1. Bi5Sn2Ba4 [No. 2], neutral tin-site vacancy (VSn), supercell size: 33 atoms: PBEsol electronic density of states near the Fermi level (within about 0.4 eV) 0.507 states/eV per atom
2. A15 Cr3Ge, aluminum replacing chromium (AlCr), on 1 of 24 sublattice sites: SCAN electronic density of states near the Fermi level (within about 0.4 eV) 0.717 states/eV per atom
3. Zn6CaSr5 [No. 12], hafnium replacing strontium (HfSr) (site 3 of 3), on 1 of 15 sublattice sites: WC electronic density of states near the Fermi level (within about 0.4 eV) 0.675 states/eV per atom
4. AuCu6Sn5 [P-6m2], neutral Sn interstitial, 36-atom cell: r2SCAN+rVV10 electronic density of states near the Fermi level (within about 0.4 eV) 0.310 states/eV per atom
5. Au4InBiSb2 [I4/mmm]: LDA electronic density of states near the Fermi level (within about 0.4 eV) 0.454 states/eV per atom
6. NiCoCa2N2 [No. 47], neutral helium in an interstitial position (He_i), supercell size: 24 atoms: EV93 (remark: doubtful: the cells may be in different spin or electronic states, so their differences needn't come from the stated change) electronic density of states near the Fermi level (within about 0.4 eV) 0.567 states/eV per atom
7. VWTa2S8 [No. 156], neutral sulfur-site vacancy (v_S) (site 5 of 8), supercell size: 36 atoms: LDA electronic density of states near the Fermi level (within about 0.4 eV) 0.520 states/eV per atom, spin polarisation near the Fermi level 6.04 %, net spin magnetic moment per cell 1.144 μB, largest atomic spin magnetic moment 0.390 μB
8. Al8CoLa2 [No. 65]: r2SCAN-L electronic density of states near the Fermi level (within about 0.4 eV) 0.353 states/eV per atom
9. Sn5Ge7 [No. 143], arsenic replacing germanium (AsGe) (next to 1 Ge and 3 Sn), on 1 of 21 sublattice sites: LDA electronic density of states near the Fermi level (within about 0.4 eV) 0.200 states/eV per atom
10. YCu2Ga2 [I4/mmm]: PBEsol electronic density of states near the Fermi level (within about 0.4 eV) 0.481 states/eV per atom
11. Zn2Pd9Hf [No. 123], gallium replacing zinc (GaZn), on 1 of 4 sublattice sites: BEEF-vdW electronic density of states near the Fermi level (within about 0.4 eV) 0.780 states/eV per atom
12. β1-Cu3Al [Fm-3m]: PBEsol+D3(BJ) electronic density of states near the Fermi level (within about 0.4 eV) 0.260 states/eV per atom